Computed values

| Compound | Space group | Case | Functional | Remark | Result |
|---|---|---|---|---|---|
| CoPt5Ni4 | P4/mmm | Zn_Pt (site 2 of 3), 10% Zn | r2SCAN | - | density of states within about 0.4 eV of the Fermi level 0.965 states/eV per atom; spin polarisation near the Fermi level -57.89 %; net spin moment of the cell 13.14 μB; largest spin moment on one atom 2.124 μB |
| Y8Ge5Sn | I-4 | neutral V_Ge (site 1 of 2), 28-atom cell | r2SCAN | - | density of states within about 0.4 eV of the Fermi level 0.575 states/eV per atom |
| AuF2 | Cmce | Zn substituting for Au, 1 in 8 | HSE06+D3(BJ) | - | density of states within about 0.4 eV of the Fermi level 0.199 states/eV per atom |
| W3VS6Se2 | Imm2 | neutral Se_W (next to 6 S), 24-atom cell | TM | - | density of states within about 0.4 eV of the Fermi level 0.269 states/eV per atom |
| Sr2PdNi3As4 | P-4m2 | - | optB86b-vdW | - | density of states within about 0.4 eV of the Fermi level 0.605 states/eV per atom |
| GdAl3C3 | P63/mmc | neutral V_C (5-fold site), 42-atom cell | PBEsol | - | density of states within about 0.4 eV of the Fermi level 0.135 states/eV per atom; spin polarisation near the Fermi level -14.20 %; net spin moment of the cell 42.57 μB; largest spin moment on one atom 6.931 μB |
| In3Te4 | R-3m | Cl_Te (3-fold site), 1 in 16 | r2SCAN+rVV10 | doubtful | density of states within about 0.4 eV of the Fermi level 0.234 states/eV per atom |
| HfCrAl6 | P4/mmm | neutral Cr_Hf, 32-atom cell | HSE06 | - | density of states within about 0.4 eV of the Fermi level 0.284 states/eV per atom; spin polarisation near the Fermi level -13.88 %; net spin moment of the cell 12.83 μB; largest spin moment on one atom 3.389 μB |